Compound & Space group & Theory & Modulus of rigidity (G) [GPa] & Young modulus [GPa] \\
\hline
cubic CdO2 & Pa-3 & GGA-PBEsol & 38 & 104 \\
CdSb$_{2}$Se$_{2}$S$_{2}$ & Pnma, orthorhombic & r2SCAN+D4 & 12 & 32 \\
Ba$_{3}$MgTe$_{2}$S$_{3}$ & P6$_{3}$/m, hexagonal & r2SCAN+rVV10 & 16 & 41 \\
Ta$_{5}$Ga$_{3}$C & P6$_{3}$/mcm, hexagonal & r²SCAN & 135 & 333 \\
CaDy$_{3}$Mn$_{4}$B$_{16}$ & Pm, monoclinic & r²SCAN & 194 & 433 \\
Pt$_{2}$Ga$_{2}$O$_{7}$ & C2/m, monoclinic & r²SCAN & 59 & 152 \\
AlHfTaO$_{6}$ & P2$_{1}$/c, monoclinic & r²SCAN & 85 & 215 \\
LiNbZn$_{6}$ & Fm$\bar{3}$m, cubic & r²SCAN & 45.7 & 119 \\
Li$_{2}$AgCu$_{3}$O$_{6}$ & C2/m, monoclinic & r2SCAN+U & 33 & 87 \\
Ba4Sr7GaSb9 & Iba2 & r2SCAN+rVV10 & 18 & 45 \\
Gd$_{3}$Y$_{13}$O$_{24}$ & P1, triclinic & r²SCAN & 65 & 169 \\
GeVO$_{4}$F & P2$_{1}$/m, monoclinic & r2SCAN+rVV10 & 38 & 98 \\
KCuO$_{2}$ (potassium cuprate(III)) & Pmmm, orthorhombic & r2SCAN+U & 31.3 & 80.5 \\
Mg$_{30}$FeVO$_{32}$ & P4/mmm, tetragonal & r2SCAN+U & 130 & 310 \\
TiNi8Ga3 & Pm & r²SCAN & 71 & 189 \\
InAl$_{3}$SbAs$_{3}$ & R3m, rhombohedral & r²SCAN & 37 & 92 \\
Zn$_{4}$W$_{4}$Mo$_{3}$N$_{14}$ & P$\bar{6}$m2, hexagonal & r²SCAN & 145 & 375 \\
LiAl$_{2}$VN$_{4}$ & Pmn2$_{1}$, orthorhombic & r²SCAN & 87 & 218 \\
Dy$_{2}$Ni$_{2}$Sn & P4/mbm, tetragonal & r²SCAN & 40 & 105 \\
LiMgGa$_{10}$O$_{16}$ & C222$_{1}$, orthorhombic & r²SCAN & 85 & 223 \\
Tl$_{4}$Ge$_{8}$S$_{3}$ & P$\bar{3}$m1, trigonal & r2SCAN+rVV10 & 23 & 58 \\
V$_{3}$(O$_{2}$)F$_{13}$ & P2$_{1}$/m, monoclinic & r2SCAN+U+rVV10 & 9 & 22 \\
Ca$_{2}$ZrN$_{2}$ & R$\bar{3}$m, rhombohedral & r2SCAN+rVV10 & 28 & 76 \\
Sc$_{4}$Zr$_{2}$Tc$_{3}$Al$_{3}$ & P$\bar{3}$m1, trigonal & r²SCAN & 50 & 133 \\
VS & Cmcm & r2SCAN+rVV10 & 66 & 163 \\
Mn$_{3}$Fe$_{4}$Co$_{8}$Ni & Pm$\bar{3}$m, cubic & r²SCAN & 119 & 298 \\
TbBeGe & P63/mmc & r²SCAN & 85 & 198 \\
HfTa$_{4}$WN$_{6}$ & P3, trigonal & r²SCAN & 189 & 474 \\
orthorhombic calcium silicon nitride & - & r²SCAN & 88 & 219 \\
Nb$_{8}$Mo$_{6}$O$_{7}$ & P4/mmm, tetragonal & r²SCAN & 123 & 318 \\
Rb$_{4}$Re$_{2}$O$_{9}$ & P1, triclinic & r²SCAN & 9 & 24 \\
PaRu$_{3}$B & Pm$\bar{3}$m, cubic & r²SCAN & 118 & 305 \\